DFT results

Within rev-vdW-DF2, the (001) surface of Nb2WMo8 in C2/m (13.6 Å film) is found to have a vacuum work function of 3.45 eV.
Within vdW-DF, S substituting for O (site 1 of 2) in MgAl2TiO6 in R3 (1 in 24) (remark: doubtful: it includes the strain energy of another functional's geometry) is found to have a substitution energy of 5.06 eV.